We ran LDA on Tl$_{3}$NSeS$_{2}$ (space group Cm) and found that its ΔH$_{mix}$ relative to Tl$_{3}$NSe$_{3}$ (R3m) and Tl$_{3}$NS$_{3}$ (R3m) is -10.76 meV atom⁻¹.

We ran HSE06 on Tl$_{3}$NSe$_{2}$S (space group Cm) (remark: doubtful: it includes the strain energy of another functional's geometry) and found that its ΔH$_{mix}$ relative to Tl$_{3}$NSe$_{3}$ (R3m) and Tl$_{3}$NS$_{3}$ (R3m) is -0.485 meV atom⁻¹.